Computed values

| Formula | Space group | Method | Result |
|---|---|---|---|
| Mg14ZrCu | P-6m2 | DFT (r2SCAN) | average Bader volume per Mg atom 15.9 Å^3; average Bader volume per Zr atom 80.3 Å^3; average Bader volume per Cu atom 39.0 Å^3 |
| Zr2NbC3 | Pnma | DFT (r2SCAN) | average interband contribution to Im(ε) in the 800–2500 nm range 11 |
| CrFeAl12 | Amm2 | DFT (r2SCAN) | N(E_F) 0.27 per eV per atom |
| C7H14ClNO2 | P21/m | r2SCAN+rVV10 | electric field gradient V_zz at N 1.53 ×10²¹ V/m²; EFG asymmetry (N) 0.45; N quadrupolar coupling constant C_Q (absolute value) 0.758 MHz; highest zero-field quadrupole resonance frequency of the N nuclei 0.653 MHz; electric field gradient V_zz at Cl -3.82 ×10²¹ V/m²; EFG asymmetry (Cl) 0.69 |
| NiAl6Ge2 | P-62m | DFT (r2SCAN) | (ρλ)_max (worst transport axis) 14.8 ×10⁻¹⁶ Ω m² |
| SbAs3 | Pmm2 | DFT (r2SCAN) | electric field gradient V_zz at Sb -6.18 ×10²¹ V/m²; EFG asymmetry (Sb) 0.58; Sb quadrupolar coupling constant C_Q (absolute value) 81.1 MHz; highest zero-field quadrupole resonance frequency of the Sb nuclei 23.0 MHz |
| La12ScMg3 | P4/mmm | DFT (r2SCAN) | elastic shear modulus 19.9 GPa; Young's modulus of elasticity 48.2 GPa; Poisson's coefficient ν 0.21; calculated density 5.39 g/cm³; modulus of hydrostatic compression 27.7 GPa; universal anisotropic index 0.26 |
| Ca3Y2ScSe6 | C2/m | DFT (r2SCAN) | unscreened plasma energy of the conduction electrons 3.92 eV; lowest bare plasma energy over all polarisations 3.17 eV; energy of the lowest-lying plasmon 1.92 eV; width of the transparency window above the plasmon 1.45 eV; total solar absorptance of an opaque surface 57 %; daylight transmittance of a 10 nm film 86 % |
| Ba2TiO3F | P4/nmm | r2SCAN+U | nearest-neighbour bond length d(Ti–O) 1.99 Å; nearest-neighbour bond length d(Ti–F) 2.53 Å; nearest-neighbour bond length d(Ba–O) 2.65 Å |
| K2Li2UTe4 | C2/m | r2SCAN+rVV10 | m_e* at 3° from a 2.4 m₀; electron effective mass along a direction 3° from the reciprocal axis c* 15 m₀; electron effective mass m_e* along the b direction 16 m₀ |
| RbBeF3 | P2_12_12_1 | r2SCAN shifted to the HSE06 gap | threshold energy for direct absorption of 1 per micrometer 9.43 eV; calculated absorption threshold measured from the band-gap energy 0.33 eV; threshold energy for direct absorption of 10 per micrometer 10.24 eV; direct optical absorption coefficient α at λ = 589 nm 0.00 per μm; ideal solar cell efficiency for a 0.5 μm thick absorber with direct absorption only 0.0 % |
| Pt2TiIn | Pmmn | DFT (r2SCAN) | N(E_F) including spin-orbit coupling 0.65 per eV per atom |
| MnUI6 | P-31m | hybrid DFT (HSE06) | calculated band gap 2.4 eV |
| Sc4NiZn | F-43m | DFT (r2SCAN) | electric field gradient V_zz at Ni 8.07 ×10²¹ V/m²; EFG asymmetry (Ni) 0.00; Ni quadrupolar coupling constant C_Q (absolute value) 31.6 MHz; highest zero-field quadrupole resonance frequency of the Ni nuclei 15.8 MHz; electric field gradient V_zz at Zn 0.53 ×10²¹ V/m²; EFG asymmetry (Zn) 0.00 |
| WFe5Al4 | P4/mmm | DFT (r2SCAN) | single-crystal elastic constant C11 200 GPa; single-crystal elastic constant C12 97.0 GPa; single-crystal elastic constant C13 106 GPa; single-crystal elastic constant C33 240 GPa; single-crystal elastic constant C44 129 GPa; single-crystal elastic constant C66 132 GPa |
| Hf3SnO8 | P2 | DFT (r2SCAN) | electric field gradient V_zz at Sn 3.62 ×10²¹ V/m²; EFG asymmetry (Sn) 0.38 |
| B2 MgAu | Pm-3m | DFT (r2SCAN) | elastic shear modulus 33.3 GPa; Young's modulus of elasticity 89.3 GPa; Poisson's coefficient ν 0.34; calculated density 10.5 g/cm³; modulus of hydrostatic compression 92.5 GPa; universal anisotropic index 2.5 |
| Ga4Bi | Imma | DFT (r2SCAN) | interband ε_2 at 0.5 eV 156; interband ε_2 at 0.75 eV 127; interband ε_2 at 1 eV 96; interband ε_2 at 1.25 eV 78; interband ε_2 at 1.5 eV 70; interband ε_2 at 2 eV 35 |
| BaV10S16 | P-1 | hybrid DFT (HSE06) | calculated band gap 1.2 eV |
| Ba2CrH6 | Fm-3m | DFT (r2SCAN) | reflectance dip wavelength 650 nm; R_min at the reflectivity dip 3 % |
| BiGaSe | P3m1 | r2SCAN+rVV10 | Drude plasma energy ħΩ_p 5.09 eV; square root of the mean-square Fermi velocity 13.2 ×10⁵ m/s; ρ_0 × λ 25.0 ×10⁻¹⁶ Ω m²; smallest principal plasma frequency 0.25 eV; max. plasma freq. 6.23 eV; ρλ along the most favorable axis 16.7 ×10⁻¹⁶ Ω m² |
| BaBi2F12 | P-1 | r2SCAN+rVV10 | single-crystal elastic constant C44 19.4 GPa; single-crystal elastic constant C55 17.4 GPa; single-crystal elastic constant C66 21.0 GPa; single-crystal elastic constant C14 -3.1 GPa; single-crystal elastic constant C15 4.8 GPa; single-crystal elastic constant C16 -5.6 GPa |
| Ba2Rh2Sn2N | C2/m | DFT (r2SCAN) | N(E_F) including spin-orbit coupling 0.57 per eV per atom |
| Sc2IrAgC | P4/mmm | DFT (r2SCAN) | single-crystal elastic constant C11 246 GPa; single-crystal elastic constant C12 38.5 GPa; single-crystal elastic constant C13 76.6 GPa; single-crystal elastic constant C33 509 GPa; single-crystal elastic constant C44 57.3 GPa; single-crystal elastic constant C66 47.1 GPa |
| Y2Ni2Zn | Immm | DFT (r2SCAN) | reflectance dip wavelength 600 nm; R_min at the reflectivity dip 51 % |
| Mn6Ni16As7 | Fm-3m | DFT (r2SCAN) | elastic shear modulus 74.9 GPa; Young's modulus of elasticity 196 GPa; Poisson's coefficient ν 0.31; calculated density 8.33 g/cm³; modulus of hydrostatic compression 172 GPa; universal anisotropic index 0.01 |
| Sr2ScAu4Ga3 | P-4m2 | DFT (r2SCAN) | (ρλ)_max (worst transport axis) 40.0 ×10⁻¹⁶ Ω m² |
| Ta2Pt9Ag | P4/mmm | DFT (r2SCAN) | Drude plasma energy ħΩ_p 3.07 eV; square root of the mean-square Fermi velocity 3.66 ×10⁵ m/s; ρ_0 × λ 21.3 ×10⁻¹⁶ Ω m²; smallest principal plasma frequency 2.58 eV; max. plasma freq. 3.29 eV; ρλ along the most favorable axis 19.3 ×10⁻¹⁶ Ω m² |
| Y4ScSe5 | I4/m | DFT (r2SCAN) | interband ε_2 at 3 eV 1.2; interband ε_2 at 5 eV 6.4 |
| strontium iron tungstate (Sr2FeWO6) | P-1 | r2SCAN+U | abs(m_spin) on Fe (SOC) 3.45 μ_B |
| C14H8N4S2 | P2_1/c | r2SCAN+rVV10 | nearest-neighbour bond length d(C–H) 1.08 Å; nearest-neighbour bond length d(C–N) 1.33 Å; nearest-neighbour C–C distance 1.38 Å; nearest-neighbour bond length d(C–S) 1.72 Å |
| BaNiCo2F8 | P-1 | r2SCAN+U | single-crystal elastic constant C45 6.4 GPa; single-crystal elastic constant C46 3.0 GPa; single-crystal elastic constant C56 6.2 GPa |